Calculated properties

Calculations on tetragonal Hf2N4RuZr [P4mm] with PET-OMat-S (machine-learned potential) yield an elastic stiffness c44 of 105.2 GPa, a Voigt-Reuss-Hill Poisson ratio ν_VRH of 0.279, a longitudinal wave speed c_L in a polycrystal of 6.116 km s⁻¹, an aggregate shear-wave velocity V_S of 3.385 km s⁻¹ and an elastic-constant Debye temperature T_D of 497.8 K. With DFT-HSE06, we obtain for tetragonal B2CLaRh2 [I4/mmm] a lowest optical phonon frequency at Γ (imaginary shown as negative) of 109.8 cm^-1. Calculations on trigonal HfN4TaZr2 [P3m1] with rev-vdW-DF2 yield a volume of 11 A^3/atom. Calculations on orthorhombic CNVW3 [Imm2] with MACE-MPA-0 (machine-learned potential) yield a volume of 12 A^3/atom. With mBEEF, we obtain for tetragonal Ga2LaZn [P4/mmm] a density of states N(E) averaged over approximately E_F ± 0.2 eV of 0.442 states/eV per atom and a mean carrier speed at the Fermi energy of 6.089 10⁵ m/s. With DFT-HSE06, we obtain for tetragonal O3Y2Zr [I4/mmm] an E_form of -2.7 eV per atom. With DFT-PBEsol, we obtain for Rb2NaAgTiSe4 [C222] an electron band mass of 1.19 mₑ. Calculations on orthorhombic Au3Bi2Sn [Fmmm] with MACE-MPA-0 (machine-learned potential) yield a maximum zone-centre vibrational frequency of the computational cell of 113.9 cm^-1. With rev-vdW-DF2, we obtain for tetragonal AsAt2Cd4P [I-4] (remark: doubtful: it includes the strain energy of another functional's geometry) an E_form of -0.3 eV per atom. With DFT (LDA), we obtain for tetragonal AgCuHgPbTe4 [I-4] a density of states N(E) averaged over approximately E_F ± 0.2 eV of 0.231 states/eV per atom. With DFT-HSE06, we obtain for monoclinic ordered Rb0.5K0.5O [C2/c] a volume of 21 A^3/atom. Calculations on tetragonal Ag2BeS4Si [I-4] with DFT-PBEsol yield a volume of 19 A^3/atom. With DFT-r2SCAN, we obtain for triclinic Hg2Mg4S3Te3 [P1] an E_form of -0.9 eV per atom. With WC, we obtain for hcp Mg [P6_3/mmc] (-2.4% [11-20] uniaxial strain) a density of states N(E) averaged over approximately E_F ± 0.2 eV of 0.402 states/eV per atom, a mean carrier speed at the Fermi energy of 9.306 10⁵ m/s, a directionally averaged bare plasma frequency of 7.785 eV, a mean ρ_0 × λ over crystal directions of 9.503 10⁻¹⁶ Ω m², a strain energy E_s of 2.204 meV per atom and a σ (uniaxial, tension positive) of -1.393 GPa. Calculations on InGa3As4 [Pmm2] (-1% biaxial strain in the (010) plane) with r2SCAN+D4 yield a strain energy E_s of 2.237 meV per atom and an average in-plane stress (tensile positive) of -1.520 GPa. With Stillinger-Weber (force field), we obtain for rhombohedral ordered Cd0.75Zn0.25Te [R3m] an elastic stiffness c44 of 17.04 GPa, a Voigt-Reuss-Hill Poisson ratio ν_VRH of 0.309, a longitudinal wave speed c_L in a polycrystal of 3.520 km s⁻¹, an aggregate shear-wave velocity V_S of 1.850 km s⁻¹ and an elastic-constant Debye temperature T_D of 193.2 K. Calculations on monoclinic Ag2CaCl4 [C2/m] with evGW0@r2SCAN yield a calculated min. direct gap of 4.782 eV. With DFT-PBEsol, we obtain for orthorhombic BaGe4LaNi2Ru2 [C222] a bulk modulus B of 94 GPa. Calculations on FePd2Cu [P4/mmm] (+1.5% uniaxial strain along [001]) with DFT-r2SCAN yield a lowest optical phonon frequency at Γ (imaginary shown as negative) of 101.1 cm^-1. With PET-OMat-S (machine-learned potential), we obtain for trigonal BeCaS4Zn2 [P3m1] an elastic stiffness c11 of 87.06 GPa, an elastic stiffness c12 of 42.02 GPa, an elastic stiffness c13 of 36.29 GPa, an elastic stiffness c33 of 137.2 GPa and an elastic stiffness c44 of -36.26 GPa. Calculations on rhombohedral Cd4PbS4Se [R3m] (in the unit cell of Cd4HgS4Se) with PET-OMat-S (machine-learned potential) (remark: without LO-TO splitting) yield a top zone-centre optical mode of 304 cm^-1. Calculations on cubic Bi3CdN [Pm-3m] with optB88-vdW (remark: without LO-TO splitting) yield a top zone-centre optical mode of 71 cm^-1. Calculations on tetragonal AgAuIn2S4 [I-4] with DFT (LDA) yield a calculated band gap of 0.0 eV. Calculations on hexagonal AsBa3Na3Sb2 [P-62m] with DFT-HSE06 yield a lowest optical phonon frequency at Γ (imaginary shown as negative) of 67.49 cm^-1.